Simulation summary

- a-InGaZnO4 at a low density of 5.24 g/cm³, O atom (of those within 4 Å) whose 1s level changes most at an O vacancy holding one H (charge -1; with two electrons trapped on metals): LAK on r2SCAN geometries (remark: such values missed their lab check; a learned potential made the glass; some sites may ionize in a larger cell; some sites include a lasting rearrangement of the glass; most sites are probably less stable than at charge +1) mean absolute ¹⁷O NQCC (C_Q) of 24 oxygen sites 3.51 MHz, 24-site minimum of the magnitude of C_Q = eQV_zz/h for O-17 1.43 MHz, largest absolute ¹⁷O NQCC (C_Q) of 24 oxygen sites 5.12 MHz, spread (1 s.d.) in the absolute value of the nuclear quadrupole coupling constant C_Q of ¹⁷O among 24 sites 1.08 MHz, average absolute ¹⁷O quadrupole coupling constant C_Q for the 3 sites where O is bonded to 2 Ga and 1 Zn 4.30 MHz, average absolute ¹⁷O quadrupole coupling constant C_Q for the 3 sites where O is bonded to 2 In and 1 Ga 4.41 MHz